Computed values

According to PBEsol, the GaAl4N5 (001) surface (space group Immm, #71) (film thickness 14.4 Å) has an ionization potential (IP) of 4.58 eV.

At the rMS-RPBEl level, the (001) surface of RbAgS3 (space group C2/c) (14.0 Å film) shows an ionization potential (IP) of 4.50 eV.

According to HISS+SOC, the MgBeZnTe3 (11-20) surface (space group P3m1, #156) (film thickness 8.5 Å) has an ionization potential (IP) of 6.05 eV.

According to HSE12s, a nanosheet of CdSn2O2Br2 (space group C2/m, #12) (1-layer) has an ionization potential (IP) of 6.45 eV.

According to r²SCAN, the (100) surface of PbCdZn2Se4 (space group I-4) (15.3 Å film) has an ionization potential (IP) of 5.46 eV.

According to HSE06@PBE, the Cd2SeTe (100) surface (space group Pmn2_1, #31) (film thickness 8.9 Å) has an ionization potential (IP) of 5.98 eV.

At the PBEsol level, the SrPb2Te3 (11-20) surface (space group P-3m1, #164) (film thickness 4.6 Å) shows an ionization potential (IP) of 4.84 eV.

According to HSE06, a (111) film of Cs2ThI6 (about 14 Å thick (on the ordered crystal's own axes), with Cl for the outermost I) has an ionization potential (IP) of 6.24 eV.